According to AM05, SnHf2SiO8 in Cmmm has a hole mass (harmonic mean over directions) of 1.830 m_e.
At the r2SCAN+D3(BJ)-ATM level, Li2CaBr4 in C2/m shows a hole mass (harmonic mean over directions) of 1.092 m_e.
According to r2SCAN+D3(BJ)-ATM, NbOIBr in P1 (remark: doubtful) has a hole mass (harmonic mean over directions) of 3.386 m_e.
At the DFT-PBEsol level, Ba₂CuO₂I in R3̄m (remark: doubtful) shows a hole mass (harmonic mean over directions) of 4.670 m_e.
At the rev-vdW-DF2 level, Hg₄Sn₃PbS₄ in P3m1 (remark: doubtful: the gap is so narrow that the bands may be inverted) shows a hole mass (harmonic mean over directions) of 0.564 m_e.
At the r2SCAN+D3(BJ) level, Bi₃SbSSeTe₄ in Cm shows a hole mass (harmonic mean over directions) of 0.406 m_e and a highest zone-centre vibration of the computed cell of 203.5 cm⁻¹.
According to DFT-r2SCAN, Ir₄As₄Te₃Se in R3 has a hole mass (harmonic mean over directions) of 0.355 m_e, a highest zone-centre vibration of the computed cell of 258.6 cm⁻¹ and an energy of mixing from IrAsTe and IrAsSe in the P213 structure of 19.68 meV/atom.
At the DFT-r2SCAN level, GaMoO₄F in P4/nmm shows a hole mass (harmonic mean over directions) of 2.314 m_e.
At the r2SCAN+D3(BJ) level, K3CuO2 in Ibam (remark: doubtful) shows a hole mass (harmonic mean over directions) of 7.417 m_e.
At the DFT-r2SCAN level, BaSr₂Hf₃O₉ in P4/mmm (remark: doubtful) shows a hole mass (harmonic mean over directions) of 1.369 m_e.
At the MVS level, Mg₂Hg₂SeTe₃ in P3m1 shows a hole mass (harmonic mean over directions) of 0.363 m_e.
At the DFT-PBEsol level, Ga₂Al₂In₃P₇ in Imm2 shows a hole mass (harmonic mean over directions) of 0.222 m_e, a shear modulus (Hill average) of 40.63 GPa, a Young's modulus (Hill average) of 103.6 GPa, a highest zone-centre vibration of the computed cell of 431.2 cm⁻¹, an energy of mixing from Ga2Al5P7 and Ga2In5P7 in the Imm2 structure of 0.815 meV/atom and a Poisson's ratio (Hill average) of 0.275.
According to HSE12s, Cs₂AgF₅ in P4/mmm (remark: doubtful) has a hole mass (harmonic mean over directions) of 1.366 m_e.
At the DFT-r2SCAN level, Pb6Se3TeS2 in C2/m shows a hole mass (harmonic mean over directions) of 0.141 m_e.
At the EV93 level, FrRbTiCl₆ in F4̄3m (remark: doubtful) shows a hole mass (harmonic mean over directions) of 2.391 m_e.
According to DFT-PBEsol, ordered Rb₀.₇₅K₀.₂₅H in Pm3̄m has a hole mass (harmonic mean over directions) of 0.795 m_e, a shear modulus (Hill average) of 9.48 GPa, a Young's modulus (Hill average) of 22.83 GPa, an elastic constant C11 of 28.83 GPa, an elastic constant C12 of 4.92 GPa and an elastic constant C44 of 8.11 GPa.